Simulation summary

According to rev-vdW-DF2, Sb-substituted C54-TiSi2(131) (one Ti site, 0.6 Å below the Si/Ti-terminated surface) (axes a < b < c, Sb relaxes off the site) has a Sb height above the topmost atoms of the clean surface of 1.45 Å, a distance of Sb from the ideal lattice position of 2.16 Å, a shortest d(Sb–Si) of 2.66 Å, a shortest d(Sb–Ti) of 2.89 Å, a Bader charge on Sb of -0.20 e and a Δr_max (host atoms) of 0.32 Å.